Simulation summary

According to hybrid DFT (HSE06), a complex of B incorporated on the Ga sublattice and Li incorporated on the Ga sublattice (BGa–LiGa) in alpha-GaN (charge -1, spin 1/2, about C1 symmetry, nucleus: Ga with 4 N at 1.93 to 2.00 Å, 4.38 Å from the atom with the most spin) has a quadrupole coupling eQVzz/h of ⁶⁹Ga of 9.32 MHz, a field-gradient asymmetry η of 0.68, a net spin on the atom (in its Voronoi cell) of 0.011 electrons, a net s spin on the atom (in its PAW sphere) of 0.002 electrons, a net p spin on the atom (in its PAW sphere) of 0.010 electrons and a net d spin on the atom (in its PAW sphere) of 0.002 electrons.
At the hybrid DFT (HSE06) level, a complex of Ge incorporated on the Ga sublattice and N incorporated on the O sublattice (GeGa–NO) in monoclinic Ga2O3 (charge +1, spin 1/2, on the Ga site with 4 O at a mean 1.84 Å and the O site with 3 Ga at a mean 1.87 Å, about C1 symmetry, nucleus: Ga with 4 O at 1.82 to 1.87 Å, 3.39 Å from the atom with the most spin) shows a quadrupole coupling eQVzz/h of ⁶⁹Ga of -16.7 MHz, a field-gradient asymmetry η of 0.89, a net spin on the atom (in its Voronoi cell) of -0.001 electrons and a net p spin on the atom (in its PAW sphere) of -0.001 electrons.